Simulation summary

compound; case; method; remark; result
the gas-phase reaction Hf(N(CH3)2)3Cp + cyclo[NHSiH2NHSiH2] → Hf(NHSiH2NHSiH2(cyclo[CHCHCHCHCH]))(N(CH3)2)3; "second reactant: a molecular model of a silazane ring of two Si; surface modeled: silicon nitride"; PBE0-D3(BJ)//ωB97X-D3(BJ); "not checked against measurements; another of the model's groups binds in the highest saddle, which may lie too low; a structure keeps a stray imaginary mode; part of the path wasn't followed, so the barrier may be higher"; enthalpy of the singlet transition state relative to the separated reactants at 298 K 47.9 kJ mol⁻¹
IrCl₃ + HN(CH₃)₂ → Ir(N(CH₃)₂)Cl₂ + HCl (protonolysis, gas phase); -; r²SCAN-D4//ωB97X-D3(BJ); "the same calculation in ωB97M-V missed its lab check on activation energies; strong spin-orbit coupling is left out"; transition-state enthalpy relative to the separated reactants at 298 K for the triplet pathway -38.4 kJ mol⁻¹
gas-phase reaction Hf(CH3O)(MeCp)2(CH3) + SiH3NHSiH3 → Hf(N(SiH3)2)(CH3O)(MeCp)2 + CH4; "second reactant: a molecular model of an imide bridge; surface modeled: silicon nitride"; r²SCAN-D4//ωB97X-D3(BJ); not checked against measurements; enthalpy of the singlet transition state relative to the separated reactants at 298 K 64.0 kJ mol⁻¹
gas-phase protolysis TaH3Cp2 + CH3SH → TaH3(CH3S)Cp + CpH; -; ωB97M-V//ωB97X-D3(BJ); "this method missed its lab check on activation energies; part of the path wasn't followed, so the barrier may be higher"; enthalpy of the singlet transition state relative to the separated reactants at 298 K 176.8 kJ mol⁻¹
oxidative addition of Si₂H₆ to Ir(hfac)(CO)₂ in the gas phase, giving Ir(SiH₃)₂(hfac)(CO)₂; hfac: hexafluoroacetylacetonate; r²SCAN-D4//ωB97X-D3(BJ); the same calculation in ωB97M-V missed its lab check on activation energies; enthalpy of the singlet transition state relative to the separated reactants at 298 K 68.9 kJ mol⁻¹
the gas-phase protolysis Nb(CH3)3Cl2 + N2H4 → Nb(NH2NH)(CH3)3Cl + HCl; -; ωB97M-V//ωB97X-D3(BJ); "this method missed its lab check on activation energies; a lower saddle may exist; a far lower saddle may exist"; enthalpy of the singlet transition state relative to the separated reactants at 298 K 28.4 kJ mol⁻¹
protolytic elimination of HBr from Ta(OH)Br₄ + H₂O to form Ta(OH)₂Br₃ in the gas phase; -; PBE0-D3(BJ)//ωB97X-D3(BJ); the same calculation in ωB97M-V missed its lab check on activation energies; enthalpy of the singlet transition state relative to the separated reactants at 298 K 1.1 kJ mol⁻¹
protolytic elimination of HCl from SiHCl(OH)₂ + H₂O to form SiH(OH)₃ in the gas phase; -; PW6B95-D3(BJ)//ωB97X-D3(BJ); the same calculation in ωB97M-V missed its lab check on activation energies; enthalpy of the singlet transition state relative to the separated reactants at 298 K 55.1 kJ mol⁻¹
the gas-phase protolysis Rh(CH2CHCHCH2)Cp + CH3C(O)OH → Rh(CH2CHCHCH2)(CH3C(O)O) + CpH; -; r²SCAN-D4//ωB97X-D3(BJ); "the same calculation in ωB97M-V missed its lab check on activation energies; the saddle lies below the separated products"; enthalpy of the singlet transition state relative to the separated reactants at 298 K 86.2 kJ mol⁻¹
the gas-phase abstraction Ru(dmbd)(CO)3 + Br → Ru(CH3C(CH2)C(CH2)CH2)(CO)3 + HBr; dmbd: 2,3-dimethylbutadiene; ωB97M-V//ωB97X-D3(BJ); "this method missed its lab check on activation energies; the saddle lies below the separated products"; enthalpy barrier at 298 K with respect to the free reactants on the doublet potential energy surface 26.8 kJ mol⁻¹
reaction of Nb(N(CH₃)₂)5 with Al(CH₃)₃ in the gas phase to give Nb(N(CH₃)₂)4(CH₃) and Al(N(CH₃)₂)(CH₃)₂; -; ωB97M-V//ωB97X-D3(BJ); "not checked against measurements; the saddle lies below the separated products"; enthalpy of the singlet transition state relative to the separated reactants at 298 K -34.1 kJ mol⁻¹
gas-phase conversion of Al(CH₃)₃ to Al(SiCl₃)(CH₃)₂ via silylation by Si₂Cl₆ with release of SiCl₃CH₃; -; r²SCAN-D4//ωB97X-D3(BJ); not checked against measurements; enthalpy of the singlet transition state relative to the separated reactants at 298 K 83.9 kJ mol⁻¹
gas-phase abstraction reaction between Cu(Me-amd) and hydrogen atoms producing Cu(CH₃NC(CH₃)NCH₂) plus H₂; Me-amd: N,N'-dimethylacetamidinate; PW6B95-D3(BJ)//ωB97X-D3(BJ); the same calculation in ωB97M-V missed its lab check on activation energies; enthalpy barrier at 298 K with respect to the free reactants on the doublet potential energy surface -82.0 kJ mol⁻¹
gas-phase silylation Ni(tmeda)Cl2 + SiH4 → Ni(tmeda)(SiH3)Cl + HCl; tmeda: tetramethylethylenediamine; PW6B95-D3(BJ)//ωB97X-D3(BJ); not checked against measurements; transition-state enthalpy relative to the separated reactants at 298 K for the triplet pathway 141.2 kJ mol⁻¹
gas-phase oxidative addition of CH₄ to the acetylacetonate complex Rh(C₂H₄)₂(acac), yielding RhH(C₂H₄)₂(acac)(CH₃); acac: acetylacetonate; ωB97M-V//ωB97X-D3(BJ); this method missed its lab check on activation energies; enthalpy of the singlet transition state relative to the separated reactants at 298 K 156.6 kJ mol⁻¹
gas-phase reaction HfCp2Cl2 + cyclo[CH2SiH2CH2SiH2] → Hf(CH2SiH2CH2SiH2(cyclo[CHCHCHCHCH]))CpCl2; "second reactant: a molecular model of a carbosilane ring of two Si; surface modeled: a low-k organosilicate"; r²SCAN-D4//ωB97X-D3(BJ); "not checked against measurements; another of the model's groups binds in the highest saddle, which may lie too low"; enthalpy of the singlet transition state relative to the separated reactants at 298 K 195.9 kJ mol⁻¹
gas-phase MoO₂F₂ + (CH₃)₂NNH₂ ⟶ MoO₂(CH₃N(CH₃)NH)F + HF; -; ωB97M-V//ωB97X-D3(BJ); "this method missed its lab check on activation energies; the saddle lies below the separated products"; enthalpy of the singlet transition state relative to the separated reactants at 298 K -1.4 kJ mol⁻¹
gas-phase formation of SnH(CH₃)₃ and BH₂CH₃ from Sn(CH₃)₄ and BH₃ via ligand exchange; -; PBE0-D3(BJ)//ωB97X-D3(BJ); not checked against measurements; enthalpy of the singlet transition state relative to the separated reactants at 298 K 4.7 kJ mol⁻¹
gas-phase protolysis NbCp(CO)4 + HCl → NbCl(CO)4 + CpH; -; ωB97M-V//ωB97X-D3(BJ); "this method missed its lab check on activation energies; a lower saddle may exist"; enthalpy of the singlet transition state relative to the separated reactants at 298 K 145.5 kJ mol⁻¹
protolytic elimination of HCl from WO₂Cl₂ + H₂O₂ to form WO₂(OOH)Cl in the gas phase; -; r²SCAN-D4//ωB97X-D3(BJ); the same calculation in ωB97M-V missed its lab check on activation energies; enthalpy of the singlet transition state relative to the separated reactants at 298 K 17.4 kJ mol⁻¹
the gas-phase ligand exchange RhH(CO)4 + Ga(CH3)3 → Rh(CH3)(CO)4 + GaH(CH3)2; -; ωB97M-V//ωB97X-D3(BJ); "not checked against measurements; a far lower saddle may exist"; enthalpy of the singlet transition state relative to the separated reactants at 298 K 169.2 kJ mol⁻¹
the gas-phase ligand exchange In(CH3)3 + SnCl4 → In(CH3)2Cl + Sn(CH3)Cl3; -; PW6B95-D3(BJ)//ωB97X-D3(BJ); not checked against measurements; enthalpy of the singlet transition state relative to the separated reactants at 298 K 4.2 kJ mol⁻¹
the gas-phase ligand exchange GeH2Cl2 + BH3 → GeH3Cl + BH2Cl; -; CCSD(T)//ωB97X-D3(BJ); "not checked against measurements; its basis overbinds saddles with such heavy atoms, so the barrier is probably too low"; enthalpy of the singlet transition state relative to the separated reactants at 298 K 40.0 kJ mol⁻¹
the gas-phase ligand exchange GaH2F + SiH4 → GaH3 + SiH3F; -; PBE0-D3(BJ)//ωB97X-D3(BJ); not checked against measurements; enthalpy of the singlet transition state relative to the separated reactants at 298 K 15.8 kJ mol⁻¹